We ran r²SCAN on a Ga atom (bonded to 4 O; 3.60 Å from the defect) at interstitial H (charge -1; as H on metal; nearest metals Ga at 1.7 Å, In at 1.8 Å, Ga at 2.3 Å, In at 2.8 Å and Ga at 3.6 Å) in a-InGaO (In:Ga = 1:5) (remark: not checked against measurements; a learned potential made the glass; usually not the lowest form at this charge; without the cell's charged background, about 0.2 eV higher per unit of positive charge; with the core hole its sign may differ) and found that its initial-state Ga 1s binding-energy shift (relative to its element's mean in the defect-free film) is 0.35 eV and its initial-state Ga 1s binding-energy shift (relative to the same atom without the defect) is -0.01 eV.